According to transition-state theory on HSE06-D3(BJ)//r2SCAN+rVV10, the reaction [C6H6N]* + HfCp(OMe)3 → OMe* + [C6H6N]Hf(C5H5)(OMe)2 (HfCp(OMe)3 = (cyclopentadienyl)trimethoxohafnium) at a full inhibitor layer of aniline (bound by aniline + OH* → C6H6N* + H2O; 4.2 per nm²) on amorphous HfO$_2$ surface bearing 6.7 OH groups per nm² (cell footprint 1.19 nm², gas pressure set to 10 Pa) (remark: not checked against measurements; one patch of a glass that a learned potential made; with estimated vibrations) has an Arrhenius activation energy for reaction from the adsorbed state (250 °C) of 1.82 eV, a log10 k$_{fwd}$ (k$_{fwd}$ in s⁻¹, adsorbed reactant) at 250 °C of -10.1, a lg(k$_{rev}$/s⁻¹), T = 250 °C of -5.6 and a base-10 logarithm of the reactive sticking coefficient, 250 °C of -22.4. At the optB88-vdW//r2SCAN+rVV10 level, bis(ethylcyclopentadienyl)ruthenium adsorbed on a full inhibitor layer of acetone (bound by acetone → C3H5O* + ½ H2; 4.4 per nm²) on bare Ru(0001) (1.57 nm² cell) (remark: not checked against measurements) shows an energy change on adsorption of the intact molecule (negative if bound) of -0.93 eV. At the transition-state theory on rev-vdW-DF2//r2SCAN+rVV10 level, the reaction O-H* + Cu(dmap)2 → O-Cu(dmap)* + Hdmap (Cu(dmap)2 = bis(1-dimethylamino-2-propoxo)copper) on methylated a-SiO$_2$ slab modeling SiOCH, bearing 2.8 Si-CH$_3$ groups and 1.4 OH groups per nm² (cell footprint 1.45 nm², gas pressure set to 10 Pa) (remark: not checked against measurements; one patch of a glass that a learned potential made; the slab may have a lower form) shows a k$_B$ T² d ln k$_{des}$/dT for the gaseous product at 250 °C of 0.82 eV and a log10 of the first-order rate constant for desorption of the gaseous product in s⁻¹ at 250 °C of 11.4. At the rev-vdW-DF2//r2SCAN+rVV10 level, H2 adsorbed on TiN(111), with a full layer of O in the places of the next N, and H on one O in three, carrying the product of O-H* + Mo(NMe2)4 → O-Mo(NMe2)3* + HNMe2 (lateral cell area: 0.93 nm²) (remark: not checked against measurements; the precursor's own reaction is doubtful) shows an energy change on adsorption of the intact molecule (negative if bound) of -0.13 eV. According to rev-vdW-DF2//r2SCAN+rVV10, Mo(C6H6)2 adsorbed on clean Cu(111) surface (lateral cell area: 0.88 nm²) (remark: this method missed its lab check on desorption; a structure isn't fully relaxed) has an energy change on adsorption of the intact molecule (negative if bound) of -0.92 eV. At the rev-vdW-DF2//r2SCAN+rVV10 level, the reaction [C4H9S]* + Si2Cl6 → Cl* + [C4H9S]Si(SiCl3)Cl2 at a full inhibitor layer of butanethiol (bound by BuSH → C4H9S* + ½ H2; 6.1 per nm²), less one molecule per cell, on clean W(110) surface (lateral cell area: 1.48 nm²) (remark: not checked against measurements; from a constrained structure, not a true saddle; the reference layer relaxed to a lower form; the top may be a constrained point on the way into the layer) shows an E$_{TS}$ − E(separated reactants) of 1.43 eV.